First-principles data

r2SCAN predicts that PdSi64 [R-3m] has a G-modulus of 67.0 GPa, an elastic modulus (E) of 163 GPa, a Poisson's ratio of 0.22, a mass density of 2.42 g/cc, an incompressibility K of 96.9 GPa and an elastic anisotropy (universal index) of 0.21.